DFT results

In3AlP3Sb [Cm] by DFT-LDA (remark: doubtful: the gap is so narrow that the bands may be crossed or inverted) => theoretical direct band gap 0.054 eV
Y2Sc3In2N7 [R3m], -4.5% biaxial strain in the (0001) plane, other dimensions held by vdW-DF3-opt2 => theoretical direct band gap 0.847 eV
InAu2AsS4 [P1], at 2 GPa by DFT-LDA => theoretical direct band gap 0.889 eV
wurtzite CdS, -0.75% uniaxial deformation along [1-100] by HSE06 hybrid DFT => theoretical direct band gap 2.164 eV, E_strained − E_unstrained 0.243 meV atom⁻¹, applied uniaxial stress (σ > 0 for tension) -0.390 GPa [experimental value: unstrained CdS (P63mc): band gap 2.4 eV (295 K)]
CsAuS [Cmcm] by BEEF-vdW => theoretical direct band gap 2.168 eV
Al2InP3 [Pmn2_1, #31], same cell size and shape as InAl2As3 by PBEsol0 => theoretical direct band gap 2.573 eV
AuIrS2 [R-3m, #166], +2% uniaxial deformation along [0001] by mBJ => theoretical direct band gap 1.884 eV
MoN3Sc [Cmcm, #63] by rev-vdW-DF2 => theoretical direct band gap 0.525 eV
Cl6Cu2Sn [R3, #146], -3% equibiaxial strain in (0001) by RS-DDH => theoretical direct band gap 2.645 eV
SrCdBiF [P4/nmm], -2% uniaxial strain along [110] by PBEsol+D3 => theoretical direct band gap 0.224 eV
monoclinic MgO4W, +2.25% [100]/[010] shear strain by DFT (PBEsol) => theoretical direct band gap 3.479 eV [experimental value: unstrained MgO4W (wolframite, P2/c): band gap 4.06 eV (direct, optical absorption)]
Be2CdS5Zn2 [R3m, #160], pressure: 8 GPa by mBJ => theoretical direct band gap 3.336 eV